DFT results

[rev-vdW-DF2] an adlayer of NH on Si-terminated NiSi2(111), 1.15 nm² cell (remark: not checked against measurements; the surface itself rearranges): mean formation energy per adsorbate at 12.2 per nm², against NH₃(g) and H₂(g) = 0.12 eV
[r2SCAN+rVV10//rev-vdW-DF2] Si-terminated CoSi₂(111) with an adlayer of N atoms, periodic surface cell of 1.12 square nanometres (remark: not checked against measurements; the surface itself rearranges; lies above a mixture of thinner and denser layers in rev-vdW-DF2; may be too high, as it was run without spin): ΔE_f per adsorbate at 3.6 nm^-2 vs. N₂(g), mean = 0.16 eV
[rev-vdW-DF2] an adlayer of atomic F on Si-terminated tetragonal WSi2(112), 1.24 nm² cell (remark: not checked against measurements): ΔE_f per adsorbate at 0.8 nm^-2 vs. F₂(g), mean = -4.48 eV, ΔE_f per adsorbate at 2.4 nm^-2 vs. F₂(g), mean = -4.44 eV, ΔE_f per adsorbate at 4.8 nm^-2 vs. F₂(g), mean = -4.37 eV
[r2SCAN+rVV10//rev-vdW-DF2] adlayer of IrCp on Ir(111), periodic surface cell of 1.61 square nanometres (remark: not checked against measurements; a forced packing, past saturation): mean formation energy per adsorbate at 5.6 per nm², against Ir(s), CH₄(g) and H₂(g) = 6.78 eV
[r2SCAN+rVV10//rev-vdW-DF2] an adlayer of Al(CH3) on Al/Ni-terminated NiAl(110), 0.94 nm² cell (remark: not checked against measurements): mean formation energy per adsorbate at 1.1 per nm², against Al(s), CH₄(g) and H₂(g) = -0.39 eV, mean formation energy per adsorbate at 2.1 per nm², against Al(s), CH₄(g) and H₂(g) = -0.44 eV, mean formation energy per adsorbate at 3.2 per nm², against Al(s), CH₄(g) and H₂(g) = -0.45 eV, mean formation energy per adsorbate at 4.3 per nm², against Al(s), CH₄(g) and H₂(g) = -0.47 eV, mean formation energy per adsorbate at 5.3 per nm², against Al(s), CH₄(g) and H₂(g) = -0.47 eV, mean formation energy per adsorbate at 6.4 per nm², against Al(s), CH₄(g) and H₂(g) = -0.46 eV
[optB88-vdW//rev-vdW-DF2] an adlayer of SiF on Ni/Si-terminated NiSi(111), 1.16 nm² cell (remark: not checked against measurements; the surface itself rearranges; at best metastable in rev-vdW-DF2): coverage-dependent average formation energy per adsorbate, θ = 11.2 nm⁻², relative to HF, SiH₄ and H₂ in the gas phase = -1.36 eV
[optB88-vdW//rev-vdW-DF2] O/C49-TiSi₂(021) (atomic adlayer, Si-terminated substrate, a < c < b), periodic surface cell of 1.36 square nanometres (remark: not checked against measurements; lies above a mixture of thinner and denser layers in rev-vdW-DF2): ΔE_f per adsorbate at 5.9 nm^-2 vs. O₂(g), mean = -3.77 eV, ΔE_f per adsorbate at 7.4 nm^-2 vs. O₂(g), mean = -3.72 eV
[optB88-vdW//rev-vdW-DF2] an adlayer of CHC on Ru(10-11), 0.93 nm² cell (remark: a forced packing, past saturation): mean formation energy per adsorbate at 10.8 per nm², against CH₄(g) and H₂(g) = 2.92 eV
[RPBE//rev-vdW-DF2] atomic iodine overlayer on the copper (111) surface, periodic surface cell of 0.9 square nanometres: ΔE_f per adsorbate at 1.1 nm^-2 vs. I2(g), mean = -1.23 eV, ΔE_f per adsorbate at 2.2 nm^-2 vs. I2(g), mean = -1.24 eV, ΔE_f per adsorbate at 3.3 nm^-2 vs. I2(g), mean = -1.23 eV, ΔE_f per adsorbate at 4.4 nm^-2 vs. I2(g), mean = -1.22 eV, ΔE_f per adsorbate at 5.5 nm^-2 vs. I2(g), mean = -1.06 eV, ΔE_f per adsorbate at 6.7 nm^-2 vs. I2(g), mean = -0.86 eV
[optB88-vdW//rev-vdW-DF2] atomic silicon overlayer on the cobalt (0001) surface, periodic surface cell of 0.85 square nanometres (remark: not checked against measurements; lies above a mixture of thinner and denser layers in rev-vdW-DF2): mean formation energy per adsorbate at 4.7 per nm², against SiH₄(g) and H₂(g) = -0.65 eV, mean formation energy per adsorbate at 7.1 per nm², against SiH₄(g) and H₂(g) = -0.69 eV, mean formation energy per adsorbate at 9.4 per nm², against SiH₄(g) and H₂(g) = -0.70 eV
[r2SCAN+rVV10//rev-vdW-DF2] adlayer of Cp on Si-terminated tetragonal MoSi2(112), periodic surface cell of 1.65 square nanometres (remark: not checked against measurements; the surface itself rearranges; a forced packing, past saturation): mean formation energy per adsorbate at 6.1 per nm², against CH₄(g) and H₂(g) = 6.94 eV
[r2SCAN+rVV10//rev-vdW-DF2] atomic F overlayer on the Si-Ti co-terminated (0001) face of Ti₅Si₃, periodic surface cell of 1.44 square nanometres (remark: not checked against measurements; run without spin, with rev-vdW-DF2's change with spin added; the program warned about an electronic state): ΔE_f per adsorbate at 0.7 nm^-2 vs. F₂(g), mean = -5.59 eV, ΔE_f per adsorbate at 2.1 nm^-2 vs. F₂(g), mean = -5.59 eV
[RPBE//rev-vdW-DF2] an adlayer of EtCp on Rh(211), 1.78 nm² cell (remark: not checked against measurements; a forced packing, past saturation): mean formation energy per adsorbate at 3.9 per nm², against CH₄(g) and H₂(g) = 8.63 eV
[RPBE//rev-vdW-DF2] an adlayer of SiH on Si-terminated TaSi2(10-12), 1.53 nm² cell (remark: not checked against measurements): mean formation energy per adsorbate at 0.7 per nm², against SiH₄(g) and H₂(g) = -0.39 eV, mean formation energy per adsorbate at 2.0 per nm², against SiH₄(g) and H₂(g) = -0.47 eV, mean formation energy per adsorbate at 3.9 per nm², against SiH₄(g) and H₂(g) = -0.44 eV, mean formation energy per adsorbate at 5.9 per nm², against SiH₄(g) and H₂(g) = -0.33 eV, mean formation energy per adsorbate at 9.8 per nm², against SiH₄(g) and H₂(g) = -0.10 eV
[rev-vdW-DF2] adsorbed N(CH₃)₂ on the (321) surface of molybdenum, periodic surface cell of 1.11 square nanometres (remark: a forced packing, past saturation): coverage-dependent average formation energy per adsorbate, θ = 7.2 nm⁻², relative to CH₄, NH₃ and H₂ in the gas phase = 1.53 eV, coverage-dependent average formation energy per adsorbate, θ = 8.1 nm⁻², relative to CH₄, NH₃ and H₂ in the gas phase = 2.07 eV
[rev-vdW-DF2] an adlayer of CH3O on Hf/N-terminated HfN(100), 1.03 nm² cell (remark: not checked against measurements; the surface itself rearranges; the program warned about an electronic state; may be far too high, as forms that rebuild the surface were set aside): coverage-dependent average formation energy per adsorbate, θ = 12.7 nm⁻², relative to CH₄, H₂O and H₂ in the gas phase = 0.15 eV
[rev-vdW-DF2] adlayer of CH₃O on the Si termination of NbSi₂(101̄2), periodic surface cell of 1.53 square nanometres (remark: not checked against measurements): coverage-dependent average formation energy per adsorbate, θ = 0.7 nm⁻², relative to CH₄, H₂O and H₂ in the gas phase = -0.29 eV, coverage-dependent average formation energy per adsorbate, θ = 2.6 nm⁻², relative to CH₄, H₂O and H₂ in the gas phase = -0.19 eV, coverage-dependent average formation energy per adsorbate, θ = 3.9 nm⁻², relative to CH₄, H₂O and H₂ in the gas phase = -0.12 eV
[rev-vdW-DF2] an adlayer of NH on Si-terminated PtSi(011) (axes b < a < c), 1.58 nm² cell (remark: not checked against measurements; the surface itself rearranges): mean formation energy per adsorbate at 0.6 per nm², against NH₃(g) and H₂(g) = 0.24 eV, mean formation energy per adsorbate at 7.6 per nm², against NH₃(g) and H₂(g) = 0.21 eV
[RPBE//rev-vdW-DF2] an adlayer of CHC on Si-terminated HfSi(210) (axes b < c < a), 1.07 nm² cell (remark: not checked against measurements; at best metastable in rev-vdW-DF2; a forced packing, past saturation): mean formation energy per adsorbate at 9.4 per nm², against CH₄(g) and H₂(g) = 4.49 eV
[rev-vdW-DF2] an adlayer of atomic H on Si-terminated Mo5Si3(110), 1.01 nm² cell (remark: not checked against measurements): ΔE_f per adsorbate at 13.9 nm^-2 vs. H₂(g), mean = -0.18 eV, ΔE_f per adsorbate at 15.9 nm^-2 vs. H₂(g), mean = -0.14 eV, ΔE_f per adsorbate at 19.9 nm^-2 vs. H₂(g), mean = -0.07 eV, ΔE_f per adsorbate at 23.9 nm^-2 vs. H₂(g), mean = 0.01 eV
[r2SCAN+rVV10//rev-vdW-DF2] MeC(NMe)2 adsorbed on the Al/Sc-terminated Al₃Sc(111) surface, 2.03 nm² cell, Me-amd: N,N'-dimethylacetamidinate (remark: not checked against measurements): coverage-dependent average formation energy per adsorbate, θ = 0.5 nm⁻², relative to CH₄, NH₃ and H₂ in the gas phase = 3.25 eV, coverage-dependent average formation energy per adsorbate, θ = 1.0 nm⁻², relative to CH₄, NH₃ and H₂ in the gas phase = 3.25 eV, coverage-dependent average formation energy per adsorbate, θ = 1.5 nm⁻², relative to CH₄, NH₃ and H₂ in the gas phase = 3.23 eV, coverage-dependent average formation energy per adsorbate, θ = 2.0 nm⁻², relative to CH₄, NH₃ and H₂ in the gas phase = 3.27 eV, coverage-dependent average formation energy per adsorbate, θ = 2.5 nm⁻², relative to CH₄, NH₃ and H₂ in the gas phase = 3.42 eV, coverage-dependent average formation energy per adsorbate, θ = 3.0 nm⁻², relative to CH₄, NH₃ and H₂ in the gas phase = 3.50 eV
[RPBE//rev-vdW-DF2] adlayer of acac on Ni-terminated δ-Ni2Si(100) (axes b < a < c), 1.57 nm² cell, acac: acetylacetonate (remark: not checked against measurements; lies above a mixture of thinner and denser layers in rev-vdW-DF2): coverage-dependent average formation energy per adsorbate, θ = 2.5 nm⁻², relative to CH₄, H₂O and H₂ in the gas phase = 6.69 eV
[RPBE//rev-vdW-DF2] adsorbate layer of CHC on Si-terminated RhSi(011) with the MnP structure (axes c > a > b), periodic surface cell of 1.58 square nanometres (remark: not checked against measurements): mean formation energy per adsorbate at 0.6 per nm², against CH₄(g) and H₂(g) = 3.91 eV, mean formation energy per adsorbate at 2.5 per nm², against CH₄(g) and H₂(g) = 3.89 eV, mean formation energy per adsorbate at 3.2 per nm², against CH₄(g) and H₂(g) = 4.06 eV, mean formation energy per adsorbate at 8.8 per nm², against CH₄(g) and H₂(g) = 4.51 eV, mean formation energy per adsorbate at 10.1 per nm², against CH₄(g) and H₂(g) = 4.59 eV
[optB88-vdW//rev-vdW-DF2] adsorbed NH on the (110) surface of tungsten, periodic surface cell of 1.14 square nanometres: mean formation energy per adsorbate at 12.3 per nm², against NH₃(g) and H₂(g) = -1.37 eV, mean formation energy per adsorbate at 14.1 per nm², against NH₃(g) and H₂(g) = -1.30 eV
[rev-vdW-DF2] N(CH₃)₂ adsorbed on Al/Co-terminated CoAl(110), periodic surface cell of 0.91 square nanometres (remark: not checked against measurements; a forced packing, past saturation): coverage-dependent average formation energy per adsorbate, θ = 6.6 nm⁻², relative to CH₄, NH₃ and H₂ in the gas phase = 2.31 eV
[RPBE//rev-vdW-DF2] adlayer of NH₂ on the Al termination of Al₃Ta(110), periodic surface cell of 1.4 square nanometres (remark: not checked against measurements): mean formation energy per adsorbate at 0.7 per nm², against NH₃(g) and H₂(g) = -0.84 eV, mean formation energy per adsorbate at 2.9 per nm², against NH₃(g) and H₂(g) = -0.73 eV, mean formation energy per adsorbate at 4.3 per nm², against NH₃(g) and H₂(g) = -0.65 eV, mean formation energy per adsorbate at 5.7 per nm², against NH₃(g) and H₂(g) = -0.54 eV, mean formation energy per adsorbate at 7.2 per nm², against NH₃(g) and H₂(g) = -0.44 eV
[r2SCAN+rVV10//rev-vdW-DF2] layer of atomically adsorbed Cl on the (010) facet of ScSi terminated by scandium and silicon (indexed with c < a < b), periodic surface cell of 1.16 square nanometres (remark: not checked against measurements; the program warned about an electronic state): ΔE_f per adsorbate at 0.9 nm^-2 vs. Cl₂(g), mean = -3.65 eV, ΔE_f per adsorbate at 3.4 nm^-2 vs. Cl₂(g), mean = -3.59 eV, ΔE_f per adsorbate at 5.2 nm^-2 vs. Cl₂(g), mean = -3.41 eV, ΔE_f per adsorbate at 6.9 nm^-2 vs. Cl₂(g), mean = -3.29 eV, ΔE_f per adsorbate at 7.7 nm^-2 vs. Cl₂(g), mean = -3.11 eV
[r2SCAN+rVV10//rev-vdW-DF2] CH₃C adsorbed on Co/Si-terminated CoSi(100), periodic surface cell of 1.17 square nanometres (remark: not checked against measurements; the energy of spin polarization is rev-vdW-DF2's; the slab's lower magnetic state isn't used): mean formation energy per adsorbate at 2.6 per nm², against CH₄(g) and H₂(g) = 1.82 eV, mean formation energy per adsorbate at 4.3 per nm², against CH₄(g) and H₂(g) = 1.97 eV
[r2SCAN+rVV10//rev-vdW-DF2] an adlayer of CH3O on Al-terminated γ-TiAl(110), 1.37 nm² cell (remark: not checked against measurements; at best metastable in rev-vdW-DF2; may be far too high, as forms that rebuild the surface were set aside; the slab's lower magnetic state isn't used): coverage-dependent average formation energy per adsorbate, θ = 17.5 nm⁻², relative to CH₄, H₂O and H₂ in the gas phase = 1.51 eV
[optB88-vdW//rev-vdW-DF2] NH₂ adsorbed on N/Ti-terminated TiN(100), periodic surface cell of 1.07 square nanometres (remark: not checked against measurements): mean formation energy per adsorbate at 12.1 per nm², against NH₃(g) and H₂(g) = -0.34 eV
[rev-vdW-DF2] adlayer of Cp on Al-terminated Al₃Ti(110), periodic surface cell of 1.87 square nanometres (remark: not checked against measurements): mean formation energy per adsorbate at 3.7 per nm², against CH₄(g) and H₂(g) = 5.42 eV, mean formation energy per adsorbate at 4.3 per nm², against CH₄(g) and H₂(g) = 5.46 eV, mean formation energy per adsorbate at 5.4 per nm², against CH₄(g) and H₂(g) = 5.99 eV
[RPBE//rev-vdW-DF2] an adlayer of acac on Al-terminated RuAl(100), 1.61 nm² cell, acac: acetylacetonate (remark: not checked against measurements; lies above a mixture of thinner and denser layers in rev-vdW-DF2): coverage-dependent average formation energy per adsorbate, θ = 1.2 nm⁻², relative to CH₄, H₂O and H₂ in the gas phase = 4.65 eV, coverage-dependent average formation energy per adsorbate, θ = 1.9 nm⁻², relative to CH₄, H₂O and H₂ in the gas phase = 4.63 eV, coverage-dependent average formation energy per adsorbate, θ = 4.3 nm⁻², relative to CH₄, H₂O and H₂ in the gas phase = 6.04 eV